Simulation summary

compound & space group & theory & theoretical band gap [eV] \\
\hline
ScWFe4 & F-43m & r2SCAN meta-GGA & 0.00 \\